Calculated properties

* RuTiBa₂O₆ (Fm-3m): SevenNet-0 (machine-learned potential) incompressibility 151 GPa
* La₄PSb₃ (Cmmm): SevenNet-l3i5 (machine-learned potential) incompressibility 57 GPa
* CuPd₂Hf (I4/mmm): DFT (PBEsol) incompressibility 187 GPa
* PtSc₆S₂ (P-62m): DFT (PBEsol) incompressibility 92 GPa
* HfTi3Au4 (Fmm2): r2SCAN meta-GGA incompressibility 145 GPa
* AlRhIrTi (Imm2): DFT (PBEsol) incompressibility 234 GPa
* Ir₂Ru₃Sc₆ (Immm): r2SCAN meta-GGA incompressibility 134 GPa
* Ta4V4GaGe3 (P2/m): DFT (PBEsol) incompressibility 203 GPa
* Ga₈Te₃Se₅ (P3m1): MACE-MPA-0+D3(BJ) (machine-learned potential) incompressibility 34 GPa
* WIrO₅ (Amm2): PET-MAD-S 1.6 (machine-learned potential) incompressibility 209 GPa
* PdPtHf₄ (P4/mmm): DFT (PBEsol) incompressibility 156 GPa
* GaIn₃Cu₈Ti₂Sc₂ (I4/mmm): PET-OMat-S (machine-learned potential) incompressibility 85 GPa